Within rVV10, Fe2TeSe (P4mm, No. 99) (remark: not the ground state) is found to have an E_form of -0.05 eV atom⁻¹.
Within DFT (PBE), GeSiN2O (P1, No. 1) (ordered P1 structure with 62% unlike-atom pairs) is found to have an E_form of -1.05 eV atom⁻¹.
Within DFT-LDA, YSc2InN4 (I-4m2) (remark: doubtful: it includes the strain energy of another functional's geometry) is found to have an E_form of -1.68 eV atom⁻¹.
Within DFT-LDA, SnGe3S4 (Pm) (remark: doubtful: it includes the strain energy of another functional's geometry) is found to have an E_form of -0.39 eV atom⁻¹.